Computed values

compound	case	theory	remark	result
monoclinic HfO2 (-111) slab, initially bare and then modified by exchanging O for 2 Cl (1.5 per nm²)	recoil ejection of HfCl from the surface, outward-normal kick to the whole HfCl group incl. shared ligands, 6 Hf-O, 1 Hf-Cl and 1 Cl-Hf bonds to the surface, Hf 2.49 Å below the highest atom, 1.31 nm² cell, 0 K, one trajectory, 24.13 eV recoil	r2SCAN molecular dynamics	-	potential energy change at 96.6 fs 9.85 eV; potential energy change at 115.99 fs 12.58 eV; potential energy change at 138.43 fs 14.13 eV; potential energy change at 164.83 fs 15.04 eV; potential energy change at 191.07 fs 16.18 eV; potential energy change at 219.35 fs 16.51 eV
initially bare W(110), then modified (added H: 21.2 per nm²)	recoil ejection of W from the surface, kick along the outward normal to the W atom, which has 10 W-W and 4 W-H bonds to the surface and lies 1.21 Å below the highest atom, 0.85 nm² cell at 0 K, one trajectory after a recoil of 10.82 eV	r2SCAN molecular dynamics	-	potential energy change at 16.19 fs 1.32 eV; potential energy change at 33.79 fs 3.09 eV; potential energy change at 51.39 fs 4.47 eV; potential energy change at 73.39 fs 6.05 eV; potential energy change at 99.79 fs 7.81 eV; potential energy change at 137.19 fs 9.53 eV
free monolayer of h-BN	one impact of a neutral 25 eV Ar atom, incident along the normal, on a line that passes 0.71 Å from B at the top and 0.73 Å from N at the top, slab at 0 K, depths below the host's highest atom, negative above it	r2SCAN molecular dynamics	one trajectory, not a mean	potential energy change at 1.2 fs -0.03 eV; potential energy change at 7.1 fs 0.16 eV; potential energy change at 13 fs 1.87 eV; potential energy change at 20.4 fs 9.29 eV; potential energy change at 24.6 fs 11.91 eV; potential energy change at 42.6 fs 14.44 eV
amorphous SiO2 with 2.1 OSiMe3 and 2.1 OH groups per nm²	one impact of a neutral 50 eV Ar atom, incidence along the surface normal, impact parameter 1.65 Å with respect to H at height 1.5 Å and 0.92 Å with respect to O at depth 1.2 Å, surface temperature 0 K, depth counted downward from the top host atom	r2SCAN molecular dynamics	the total energy wasn't well conserved; one trajectory, not a mean; a learned potential made the glass	potential energy change at 26.2 fs 7.26 eV; potential energy change at 29.8 fs 11.69 eV; potential energy change at 73.1 fs 19.73 eV; potential energy change at 162.6 fs 22.48 eV; potential energy change at 278.9 fs 19.30 eV; potential energy change at 393.7 fs 16.78 eV
AlN(10-10), with one OH on each top Al and one H on each top N	recoil ejection of Al from the surface, kick along the outward normal to the Al atom, which has 4 Al-N bonds to the surface and lies 3.09 Å below the highest atom, 0.93 nm² cell at 0 K, one trajectory after a recoil of 24.74 eV	r2SCAN molecular dynamics	-	potential energy change at 33.95 fs 12.49 eV; potential energy change at 40.93 fs 13.33 eV; potential energy change at 48.95 fs 14.32 eV; potential energy change at 57.21 fs 15.20 eV; potential energy change at 68.11 fs 15.80 eV; potential energy change at 81.44 fs 16.42 eV
Si(100)-2×1 fully covered by Cl-Si-Si-Cl dimers	one impact of a neutral 75 eV Ar atom, impact along the surface normal, aimed at 0.1 Å from the centre of the broadest gap between the top-lying atoms, b = 1.90 Å relative to Si 1.2 Å below the top and b = 0.15 Å relative to Si 2.5 Å below the top, slab at 0 K, depths from the host's highest atom, sign negative above it	r2SCAN molecular dynamics	one trajectory, not a mean	potential energy change at 523.4 fs 13.12 eV
clean (100) surface of TiN	one impact of a neutral 5 eV H atom, normally incident, impact parameters 1.08 Å (N, at the top) and 1.12 Å (Ti, 0.2 Å below the top), 0 K, depth zero at the highest host atom, positive inward, negative outward	r2SCAN molecular dynamics	the total energy wasn't well conserved; one trajectory, not a mean; leaves out the loss to the electrons, which may be larger	potential energy change at 71.2 fs 0.46 eV
initially bare Cu(111), then modified (added S: 4.6 per nm²)	recoil ejection of S from the surface, kick along the outward normal to the S atom, which has 3 S-Cu bonds to the surface and is outermost, 0.66 nm² cell at 0 K, one trajectory after a recoil of 4.938 eV	r2SCAN molecular dynamics	-	potential energy change at 9.9 fs 1.08 eV; potential energy change at 22.65 fs 2.80 eV; potential energy change at 41.25 fs 3.81 eV; potential energy change at 66.42 fs 4.32 eV; potential energy change at 108.89 fs 4.53 eV
WSe2 monolayer	one impact of a neutral 35 eV Ar atom, launched straight down at a 0 K slab, toward a spot 0.1 Å from the middle of the widest space between top atoms, on a line 1.81 Å from one top Se and 1.94 Å from a second, depths counted down from the highest host atom, negative values lying above it	r2SCAN molecular dynamics	one trajectory, not a mean	potential energy change at 1 fs -0.02 eV; potential energy change at 6 fs 0.11 eV; potential energy change at 11 fs 0.93 eV; potential energy change at 16.2 fs 4.02 eV; potential energy change at 21.7 fs 11.03 eV; potential energy change at 22.9 fs 12.72 eV